Calculated properties

formula & space group & case & experimental value & theory & remark & result \\
\hline
chalcopyrite MgSiP2 & I-42d & (110) surface, 12.2 Å film & - & DFT (LDA) & doubtful: it includes the strain energy of another functional's geometry & specific surface energy 0.99 J/m^2 \\
zirconium germanate (ZrGeO$_4$) & I4$_1$/a & (001)-oriented surface, 7.9 Å thin film & - & DFT-PBEsol & - & specific surface energy 1.08 J/m^2 \\
LiNiSSe & P3m1 & - & - & PET-OMat-S (machine-learned potential) & - & ΔH$_f$ -0.61 eV per atom \\
Ir3PtAg4 & P-6m2 & - & - & revPBE & doubtful: it includes the strain energy of another functional's geometry & E$_{mix}$ (ref. IrAg and PtAg, both P$\bar{6}$m2) 11.82 meV/atom \\
ScInN2 & - & (110) film, about 9 Å thick ({100} on the underlying cubic axes), with Y for the outermost Sc & - & DFT-PBEsol & - & average distance from each atom to its closest neighbor 2.252 Å; distance between the outermost atomic planes 7.094 Å; distance from a substituted site to the nearest host atom in the film 2.283 Å \\
ScAlN$_2$ & P4/mmm & - & - & DFT-PBEsol & - & ΔH$_f$ -1.54 eV per atom \\
gold (Au) & - & (111) slab, ~13 Å thick, outermost Au replaced by W & - & DFT-PBEsol & - & average distance from each atom to its closest neighbor 2.637 Å; distance between the outermost atomic planes 12.05 Å; distance from a substituted site to the nearest host atom in the film 2.451 Å \\
molybdenum mononitride (MoN) & P6$_3$/mmc & neutral interstitial B atom (B$_{i}$), 32-atom simulation cell & - & PW91 & - & density of states within about 0.4 eV of the Fermi energy 0.361 states/eV per atom \\
SnGeO$_4$ & Pmn2$_1$ & neutral Ge-site vacancy (VGe), 24-atom cell, chemical potentials of the pure elements & - & optB88-vdW & doubtful: it includes the strain energy of another functional's geometry & formation energy 11.29 eV \\
BaSb$_2$ & C2/m & (010)-oriented surface, 12.9 Å thin film & - & DFT-PBEsol & - & work function 3.48 eV \\
fluorite-type PtAl2 & Fm-3m & (111) surface, 3.4 Å film & bulk PtAl2 (Fm-3m): band gap 0 eV (a metal, no gap) & PW91 & - & calculated electronic band gap 0.00 eV \\
Ga$_2$TeSe & R$\bar{3}$m & (11$\bar{2}$0)-oriented surface, 5.9 Å thin film & - & DFT-PBEsol & - & average distance from each atom to its closest neighbor 2.709 Å; z$_{max}$ − z$_{min}$ of the slab's atomic positions 4.063 Å; closest atom–atom distance 2.654 Å \\
Ta$_2$NbSi$_6$ & C222 & - & - & DFT-PBE & - & cell length a 4.807 Å; unit cell dimension b 8.329 Å; c-axis lattice parameter 6.600 Å \\
LaRhSi3 & I4mm & (100) surface, 10.6 Å film & - & DFT-PBE & - & work function 3.95 eV \\
Sc$_2$GeSiO$_7$ & Cm & - & - & DFT-PBEsol & - & average volume per atom 11.9 Å3/atom \\
CuAu-ordered Ga$_2$AsP & - & - & - & DFT (LDA) & - & B$_0$ 81 GPa \\
Pt$_4$O$_4$Se$_3$S & P3m1 & - & - & rVV10 & - & isotropic shear modulus μ (Hill approximation) 43.60 GPa; VRH-averaged elastic modulus E 111.5 GPa; C11 218.2 GPa; C12 74.14 GPa; C13 48.91 GPa; C33 80.45 GPa \\
SnSb$_2$Te$_4$ & - & two-dimensional crystal & - & HSE06@PBE & - & conduction band minimum below the vacuum level 4.12 eV \\
alpha-silver gallium oxide & - & N dopant on an O site (NO), 1/14 substitution & - & DFT-PBEsol & - & energy of substitution 4.12 eV \\
Co$_2$Al$_5$ & C2/m & - & - & WC & - & density of states within about 0.2 eV of the Fermi energy 0.388 states/eV per atom \\
TaGeSi & C2 & - & - & DFT-PBE & - & density of states within about 0.2 eV of the Fermi energy 0.389 states/eV per atom \\
Si2N2O & Cmc21 & (010) surface, 11.1 Å film & - & DFT (r2SCAN) & - & specific surface energy 2.29 J/m^2 \\
H$_2$Al$_2$SO$_3$ & - & two-dimensional crystal & - & DFT (r2SCAN) & doubtful & conduction band minimum below the vacuum level 0.82 eV \\
WTiN$_2$ & P$\bar{3}$m1 & neutral W-site vacancy (VW), 36-atom simulation cell & - & AM05 & - & density of states within about 0.4 eV of the Fermi energy 0.365 states/eV per atom \\
magnesium germanium nitride (MgGeN$_2$) & P3m1 & (11$\bar{2}$0)-oriented surface, 11.2 Å thin film & - & PBEsol+D3 & - & specific surface energy 1.49 J/m^2 \\
AgSbBr4 & P2/m & sheet, 3 layers & - & SCAN & - & CBM effective mass 0.44 m₀ \\
Ga3AlO6 & Cm & neutral O vacancy (site 5 of 6), 30-atom cell, from the pure elements & - & DFT-PBEsol & - & formation energy 4.98 eV \\
Sc3In2N5 & I4/mmm & (110) surface, 4.5 Å film & - & vdW-DF-C09 & doubtful: it includes the strain energy of another functional's geometry & specific surface energy 1.34 J/m^2 \\
pyrite-type HAlO$_2$ & - & (001)-oriented surface, 11.9 Å thin film & - & DFT-PBE & - & calculated electronic band gap 4.31 eV \\
SiGe & Cm & neutral antisite Ge on the Si sublattice (GeSi) (next to 3 Ge and 1 Si), 36-site supercell, μ_Ge at the Ge-rich limit & - & DFT (LDA) & doubtful: it includes the strain energy of another functional's geometry & formation energy -0.02 eV \\
GeSi$_2$N$_4$ & P2$_1$/m & - & - & optB88-vdW & - & calculated maximum bandgap in the neighbourhood of the Fermi energy 3.527 eV; calculated occupied-unoccupied gap 3.527 eV \\
Cr2SbBr2I & Pmm2 & sheet, 2 layers & - & DFT (r2SCAN) & - & magnetic moment per atom 1.12 Bohr magnetons per atom \\